Computed values

## HZO (HfZrO₄) (space group I4̄m2), +1.5% equibiaxial strain in (001), other strain components zero
HSE06+BSE results
ground-state direct-exciton binding energy: 0.593 eV
energy of the lowest optically active exciton: 5.187 eV
589 nm refractive index with excitonic contributions included: 2.118

## NaLiTeO₄ (space group I4̄), +0.8% [110] uniaxial strain
G0W0+BSE results
ground-state direct-exciton binding energy: 2.681 eV
energy of the lowest optically active exciton: 5.382 eV
589 nm refractive index with excitonic contributions included: 1.583

## strontium peroxide (SrO₂) (space group Cmcm), (001)-plane biaxial strain: -1%
HSE06+BSE results
ground-state direct-exciton binding energy: 2.685 eV

## Cs₂RbAsF₆ (space group Fm3̄m), +1.6% [110] uniaxial strain
HSE06+BSE results
ground-state direct-exciton binding energy: 1.444 eV
energy of the lowest optically active exciton: 4.360 eV
589 nm refractive index with excitonic contributions included: 1.665

## CaZrTeO₆ (space group P312)
HSE06+BSE results
ground-state direct-exciton binding energy: 1.019 eV
589 nm refractive index with excitonic contributions included: 1.972

## LiO (space group P42/mnm), -3% biaxial strain in the (001) plane, other dimensions held
HSE06+BSE results
ground-state direct-exciton binding energy: 3.838 eV
energy of the lowest optically active exciton: 5.038 eV

## BaGaBO₃F₂ (space group P6₃/m)
HSE06+BSE results
ground-state direct-exciton binding energy: 0.974 eV
589 nm refractive index with excitonic contributions included: 1.759

## LiNbO3-type magnesium metasilicate, P = 6 GPa
HSE06+BSE results
ground-state direct-exciton binding energy: 0.587 eV
energy of the lowest optically active exciton: 7.408 eV
589 nm refractive index with excitonic contributions included: 1.805
lab value: MgSiO3 (clinoenstatite) at ambient pressure: refractive index = 1.654 (at 589 nm, single listed index)

## indium vanadate (InVO₄) (space group F4̄3m)
HSE06+BSE results
ground-state direct-exciton binding energy: 2.609 eV
energy of the lowest optically active exciton: 3.240 eV
589 nm refractive index with excitonic contributions included: 1.745

## KRb₃Pt₂H₄ (space group P4̄m2), -0.8% [100] uniaxial strain
HSE06+BSE results
ground-state direct-exciton binding energy: 1.322 eV
energy of the lowest optically active exciton: 1.787 eV

## calcium peroxide (CaO₂) (space group Pna2₁), (001)-plane biaxial strain: -1%
HSE06+BSE results
ground-state direct-exciton binding energy: 2.549 eV
energy of the lowest optically active exciton: 5.115 eV
589 nm refractive index with excitonic contributions included: 1.869
lab value: unstrained CaO2 (tetragonal, I4/mmm): refractive index = 1.895 (at 589 nm)

## Cs2MgI4 (space group I4/mmm)
HSE06+BSE results
ground-state direct-exciton binding energy: 0.817 eV
energy of the lowest optically active exciton: 2.978 eV
589 nm refractive index with excitonic contributions included: 2.081

## RaPdO₃ (space group P6₃mc)
HSE06+BSE results
ground-state direct-exciton binding energy: 1.484 eV

## GeGa₂O₄ (space group Ama2), (010)-plane biaxial strain: +2%
HSE06+BSE results
ground-state direct-exciton binding energy: 0.625 eV
energy of the lowest optically active exciton: 3.989 eV
589 nm refractive index with excitonic contributions included: 2.097

## CsNa2BiBr6 (space group R3)
HSE06+BSE results
ground-state direct-exciton binding energy: 1.238 eV
energy of the lowest optically active exciton: 3.365 eV
589 nm refractive index with excitonic contributions included: 2.142

## R-niobium pentoxide, -2% [010] uniaxial strain
G0W0+BSE results
ground-state direct-exciton binding energy: 0.874 eV
589 nm refractive index with excitonic contributions included: 2.237
lab value: unstrained Nb2O5 (B, C2/c): refractive index = 2.64 (at 632.8 nm)

## Li₂CaPbBr₆ (space group R3)
HSE06+BSE results
ground-state direct-exciton binding energy: 0.858 eV
energy of the lowest optically active exciton: 3.864 eV
589 nm refractive index with excitonic contributions included: 2.171

## CsSbO₂ (space group C2/c)
HSE06+BSE results
ground-state direct-exciton binding energy: 0.951 eV

## β-KrF2 (space group P42/mnm), at 1 GPa
HSE06+BSE results
ground-state direct-exciton binding energy: 4.108 eV

## BaPbNb₂N₂O₄ (space group I4mm)
HSE06+BSE results
ground-state direct-exciton binding energy: 0.300 eV
589 nm refractive index with excitonic contributions included: 2.601

## ScNbO4 (space group Cmc21), +0.8% biaxial strain in the (001) plane
HSE06+BSE results
ground-state direct-exciton binding energy: 0.546 eV
589 nm refractive index with excitonic contributions included: 2.291

## HfZrSi2O8 (space group I-4), +2.4% biaxial strain in the (001) plane
HSE06+BSE results
ground-state direct-exciton binding energy: 0.930 eV
energy of the lowest optically active exciton: 5.088 eV
589 nm refractive index with excitonic contributions included: 2.103

## CsLi2BiBr6 (space group R-3)
HSE06+BSE results
ground-state direct-exciton binding energy: 0.923 eV
energy of the lowest optically active exciton: 3.556 eV
589 nm refractive index with excitonic contributions included: 2.080

## Ca3S2Se (space group Immm)
G0W0+BSE results
ground-state direct-exciton binding energy: 0.377 eV
energy of the lowest optically active exciton: 4.277 eV
589 nm refractive index with excitonic contributions included: 2.234

## YO₂ (space group Immm)
HSE06+BSE results
ground-state direct-exciton binding energy: 2.166 eV
589 nm refractive index with excitonic contributions included: 1.999

## K₃PSe₃S (space group Cm)
HSE06+BSE results
ground-state direct-exciton binding energy: 1.338 eV

## Mg3VO4 (space group P2/c)
HSE06+BSE results
ground-state direct-exciton binding energy: 3.128 eV

## Hf₃SiO₈ (space group P4̄3m)
HSE06+BSE results
ground-state direct-exciton binding energy: 0.865 eV
energy of the lowest optically active exciton: 5.167 eV
589 nm refractive index with excitonic contributions included: 2.127

## YSbO₂S (space group P3m1)
HSE06+BSE results
ground-state direct-exciton binding energy: 0.246 eV
energy of the lowest optically active exciton: 3.088 eV
589 nm refractive index with excitonic contributions included: 2.981

## SrNbF₇ (space group P2₁/m)
HSE06+BSE results
ground-state direct-exciton binding energy: 2.963 eV
energy of the lowest optically active exciton: 5.526 eV
589 nm refractive index with excitonic contributions included: 1.642

## ScZrTaO₆ (space group P4₂nm)
HSE06+BSE results
ground-state direct-exciton binding energy: 0.477 eV
589 nm refractive index with excitonic contributions included: 2.280

## La₂CN₂O₂ (space group P3̄m1), lattice parameters set to Y₂CN₂O₂ values
HSE06+BSE results
remark: doubtful
ground-state direct-exciton binding energy: 0.657 eV
589 nm refractive index with excitonic contributions included: 2.169